Calculated properties

When TaWS3Se (P3m1, No. 156) is calculated with r²SCAN+rVV10 (remark: doubtful: it includes the strain energy of another functional's geometry), the energy of formation is -0.99 eV/atom.
We ran r2SCAN on Ba2MgO2Cl2 (C2/m, No. 12) and found that its energy of formation is -2.78 eV/atom.
We ran PBEsol on Ca2Li3Ga (Cm, No. 8) and found that its energy of formation is -0.15 eV/atom.
When Ca2Cu3Si (R-3m, No. 166) is calculated with vdW-DF2, the energy of formation is -0.27 eV/atom.
We ran BEEF-vdW on Mn3FeB4 (Pm, No. 6) and found that its energy of formation is -0.48 eV/atom.
When SrMg4S3O2 (Cm) is calculated with LDA (remark: doubtful: it includes the strain energy of another functional's geometry), the energy of formation is -2.08 eV/atom.
When Sb3Al2P3As2 (Imm2) is calculated with MS2 (remark: doubtful: it includes the strain energy of another functional's geometry), the energy of formation is 0.02 eV/atom.
We ran LDA on AsSeCl (P3m1, No. 156) and found that its energy of formation is -0.48 eV/atom.
When RuCu (I41/amd, No. 141) is calculated with LDA (remark: doubtful: it includes the strain energy of another functional's geometry), the energy of formation is 0.27 eV/atom.
We ran HSE06 on Ni2CuGa3 (P-3m1, No. 164) and found that its energy of formation is -0.33 eV/atom.
We ran WC on BaPbF6 (R-3m) and found that its energy of formation is -2.72 eV/atom.
When ScTiRe4 (F-43m, No. 216) is calculated with PBEsol, the energy of formation is -0.21 eV/atom.
When NaRhGa (P4/nmm) is calculated with PBEsol, the energy of formation is -0.29 eV/atom.
When ordered Cd0.5Hg0.25Zn0.25S0.25Te0.75 (Amm2, No. 38) is calculated with HSE06, the energy of formation is -0.51 eV/atom.
When MgPbCdCuTe4 (P2/m) is calculated with r2SCAN, the energy of formation is -0.36 eV/atom.
When Ti5Ga (Cmmm, No. 65) is calculated with HSE06, the energy of formation is -0.18 eV/atom.
When SrMg5 (P6/mmm, No. 191) is calculated with HSE06 (remark: doubtful: it includes the strain energy of another functional's geometry), the energy of formation is 0.01 eV/atom.
When Al2STe2 (Imm2, No. 44) is calculated with WC, the energy of formation is -0.60 eV/atom.
We ran r2SCAN on NaLi2Sb (R3m, No. 160) and found that its energy of formation is -0.64 eV/atom.
We ran PBEsol on Ge2Sn2TeSSe2 (Cm) and found that its energy of formation is -0.28 eV/atom.
When IrCuGa4 (I422, No. 97) is calculated with HSE06 (remark: doubtful: it includes the strain energy of another functional's geometry), the energy of formation is -0.29 eV/atom.
We ran PBEsol+D3 on Cs2PbCl5Br (I4mm, No. 107) and found that its energy of formation is -1.54 eV/atom.
When TiPdNiAl (F-43m) is calculated with r²SCAN+rVV10, the energy of formation is -0.67 eV/atom.
We ran MACE-MPA-0 (machine-learned potential) on Hf3NbAl2 (P-3m1, No. 164) and found that its energy of formation is -0.28 eV/atom.
We ran optB86b-vdW on Sc2MoC2 (C2/c, No. 15) (remark: doubtful: it includes the strain energy of another functional's geometry) and found that its energy of formation is -0.57 eV/atom.
When WAgNi4 (F-43m, No. 216) is calculated with mBEEF, the energy of formation is 0.18 eV/atom.
We ran r2SCAN on Ca2AuN (R3m, No. 160) and found that its energy of formation is -0.91 eV/atom.
We ran PET-OMat-S+D3(BJ) (machine-learned potential) on CuIn2AsSe2 (I-4m2, No. 119) and found that its energy of formation is -0.30 eV/atom.
When Sn3Sb2Se6 (P-31m) is calculated with PET-OMAD-S (machine-learned potential), the energy of formation is -0.30 eV/atom.
When nitratine (sodium nitrate) (R-3c, No. 167) is calculated with PBEsol, the energy of formation is -1.05 eV/atom. In the lab, it shows a formation enthalpy of -467 kJ/mol (298 K).
When ordered InPSTe1.5Se1.5 (P1, No. 1) is calculated with r²SCAN+D4 (remark: doubtful: it includes the strain energy of another functional's geometry), the energy of formation is -0.28 eV/atom.
We ran HSE06 on Ti4N3 (Cmmm, No. 65) and found that its energy of formation is -1.69 eV/atom.